Calculated properties

hexagonal close-packed Re, cell and coordinates from the r²SCAN meta-GGA
functional: r2SCAN + Boltzmann transport with a constant relaxation time
remark: this method missed its lab check on Hall coefficients for a constant mean free path; the lattice has imaginary phonons at 295 K in one or more functionals
ordinary weak-field Hall coefficient at 295 K (negative if electron-like) (field along a): 1.05 ×10⁻¹⁰ m³/C
ordinary weak-field Hall coefficient at 295 K (negative if electron-like) (field along c): 2.17 ×10⁻¹⁰ m³/C
ordinary weak-field Hall coefficient at 295 K (negative if electron-like) (averaged over directions): 1.42 ×10⁻¹⁰ m³/C